- AgZn₂AlO₄ [I-42m, no. 121], carriers: electrons: a model fitted to full electron-phonon transport (PBEsol, on bands fitted to HSE06's) optimal orientation-averaged n-type S²σ from a model fitted to full e-ph matrix elements 3.3 μW/(cm K²)